Calculated properties

Q: What does r2SCAN+U give for Eu2O4V (#12)?
A: The λ_dip (reflectance) is 690 nm and the reflectance at the dip is 7 %.

Q: What does r²SCAN give for Al5AuBaPt (#44)?
A: The density of states at the Fermi level is 0.26 per eV per atom.

Task: estimate the r²SCAN result for AlCa2Zn7 (#115).
Answer: elastic constant C11 93.2 GPa, elastic constant C12 33.1 GPa, elastic constant C13 59.7 GPa, elastic constant C33 86.6 GPa, elastic constant C44 32.2 GPa and elastic constant C66 28.5 GPa

Q: What does r²SCAN give for Mn2Ru (Fd-3m)?
A: The n(Mn 3d) per atom summed over filled states is 5.7, the occupied Mn 3d band center relative to the Fermi level is -3.23 eV, the n(Ru 4d) per atom summed over filled states is 7.4 and the occupied Ru 4d band center relative to the Fermi level is -2.44 eV.